Computed values

SnCdCu₂O₄ in C2/m, No. 12 was studied in PBEsol, where its unit-cell parameter a equals 11.76 Å, its b lattice parameter equals 3.258 Å, its c-axis length equals 5.912 Å, its D_calc equals 6.293 g/cm3, its mean NN distance equals 1.912 Å and its ∠(a, c) of the conventional cell equals 100.5 degrees.
tetragonal PbTiO3 in P4mm (-1.2% biaxial strain in the (001) plane) was studied in PBEsol, where its unit-cell parameter a equals 3.828 Å, its c-axis length equals 4.373 Å, its D_calc equals 7.851 g/cm3, its mean NN distance equals 1.986 Å, its shortest bond length from Pb to its first coordination sphere equals 2.487 Å and its distance from lead to the furthest atom in its first coordination sphere equals 2.773 Å. Experiment gives unstrained PbTiO3 (macedonite, P4mm) a = 3.898, c = 4.151 Å. Experiment gives unstrained PbTiO3 (macedonite, tetragonal perovskite, P4mm) a density of 7.82 g/cm³.
γ-AlTi (at 3 GPa) was studied in PBEsol, where its unit-cell parameter a equals 2.775 Å, its c-axis length equals 3.999 Å, its D_calc equals 4.036 g/cm3, its mean NN distance equals 2.775 Å, its shortest bond length from Ti to its first coordination sphere equals 2.775 Å and its distance from titanium to the furthest atom in its first coordination sphere equals 2.801 Å. Experimentally, AlTi (tetragonal P4/mmm) has a = 2.831, c = 4.067 Å (phase in multiphase Ta-doped Ti-Al alloy, XRD Rietveld refinement). Experimentally, AlTi (γ, L1_0, P4/mmm) at ambient pressure has a density of 3.837 g/cm³.
Ti₃Ca₂BaO₉ in Cmmm, No. 65 (at 4.5 GPa) was studied in r²SCAN, where its unit-cell parameter a equals 5.496 Å, its b lattice parameter equals 16.41 Å, its c-axis length equals 3.874 Å, its D_calc equals 4.801 g/cm3, its mean NN distance equals 2.078 Å and its shortest bond length from O to its first coordination sphere equals 1.911 Å.
Within PBEsol, Zn₂MgO₃ in P-3m1, No. 164 (+4.5% equibiaxial strain in (0001)) is found to have a unit-cell parameter a of 3.147 Å, a c-axis length of 7.111 Å, a D_calc of 5.528 g/cm3, a mean NN distance of 2.163 Å, a shortest bond length from Zn to its first coordination sphere of 2.172 Å and a distance from zinc to the furthest atom in its first coordination sphere of 2.182 Å.
Within PBE+D3(BJ), VW₃S₇Se in P3m1, No. 156 (+2.4% equibiaxial strain in (0001)) is found to have a unit-cell parameter a of 3.243 Å, a c-axis length of 23.89 Å, a D_calc of 6.912 g/cm3, a mean NN distance of 2.419 Å, a shortest bond length from S to its first coordination sphere of 2.369 Å and a distance from sulfur to the furthest atom in its first coordination sphere of 2.426 Å.
Zn₂Na₂CSe in P4mm, No. 99 was studied in PBEsol, where its unit-cell parameter a equals 3.840 Å, its c-axis length equals 7.116 Å, its D_calc equals 4.237 g/cm3, its mean NN distance equals 2.448 Å, its shortest bond length from Se to its first coordination sphere equals 2.795 Å and its distance from selenium to the furthest atom in its first coordination sphere equals 2.867 Å.
Within PBE, ScIn2AlO6 in Cm (-1% uniaxial strain along [100]) is found to have a unit-cell parameter a of 12.98 Å, a b lattice parameter of 3.278 Å, a c-axis length of 6.275 Å, a D_calc of 5.065 g/cm3, a mean NN distance of 1.956 Å and a shortest bond length from In to its first coordination sphere of 2.006 Å.